When Al1 B1 N2 (space group Pmm2, orthorhombic) is calculated with r2SCAN+D3(BJ), the largest B–ligand distance in the first coordination shell is 1.549 Å.

We ran PBE on ScTaB4 (space group Pmmm) and found that its largest B–ligand distance in the first coordination shell is 1.811 Å.

When Mg3B2O6 (space group Pnnm) is calculated with PBEsol, the largest B–ligand distance in the first coordination shell is 1.399 Å.

When FeCoB2 (space group Pmn21) (+1% biaxial strain in the (001) plane) is calculated with PBEsol, the largest B–ligand distance in the first coordination shell is 1.821 Å and the out-of-plane strain normal to (001) is -0.802 %.

When Al2 B3 Ga1 N6 (space group Cm, monoclinic) ([010] axis strained uniaxially by +1.5%) is calculated with PBE+D3(BJ), the largest B–ligand distance in the first coordination shell is 1.571 Å and the ⟨ε⊥⟩ is -0.141 %.

When B4 Co1 Fe3 (space group Pm, monoclinic) ([001] axis strained uniaxially by +1%) is calculated with PBE, the largest B–ligand distance in the first coordination shell is 1.800 Å and the ⟨ε⊥⟩ is -0.312 %.

When B4 Mo1 (space group Immm, orthorhombic) is calculated with PBEsol, the largest B–ligand distance in the first coordination shell is 1.936 Å.

We ran PBE on β-FeB (under biaxial strain of +2.4% in the (001) plane) and found that its largest B–ligand distance in the first coordination shell is 1.812 Å and its out-of-plane strain normal to (001) is -1.687 %.

We ran PBE on B8 Ca1 Mg1 (space group Pmn21, orthorhombic) and found that its largest B–ligand distance in the first coordination shell is 1.874 Å.

We ran r²SCAN on beta-WB (at a pressure of 20 GPa) and found that its largest B–ligand distance in the first coordination shell is 1.833 Å and its volumetric strain is -4.899 %.

When B1 Co1 Fe1 (space group Pbcm, orthorhombic) ([001] axis strained uniaxially by +1.5%) is calculated with PBE, the largest B–ligand distance in the first coordination shell is 2.178 Å and the ⟨ε⊥⟩ is -0.438 %.

We ran PBE+D3(BJ) on B3 Ga1 N2 P2 (space group Cm, monoclinic) (under biaxial strain of -1% in the (001) plane) and found that its largest B–ligand distance in the first coordination shell is 1.653 Å and its out-of-plane strain normal to (001) is 0.507 %.

We ran PBEsol on B8 Cr1 Mo1 (space group C2/m, monoclinic) ([010] axis strained uniaxially by -0.8%) and found that its largest B–ligand distance in the first coordination shell is 2.264 Å and its ⟨ε⊥⟩ is 0.123 %.

When Cr3AlB4 (space group Pmmm) (-1.5% uniaxial strain along [010]) is calculated with PBEsol, the largest B–ligand distance in the first coordination shell is 1.732 Å and the ⟨ε⊥⟩ is 0.344 %.

When InB7P8 (space group Pmm2) (at 6 GPa) is calculated with r2SCAN+D3(BJ), the largest B–ligand distance in the first coordination shell is 1.929 Å and the volumetric strain is -12.59 %.

We ran rev-vdW-DF2 on Al1 B2 P3 (space group Cmcm, orthorhombic) (at a pressure of 3 GPa) and found that its largest B–ligand distance in the first coordination shell is 1.903 Å and its volumetric strain is -8.981 %.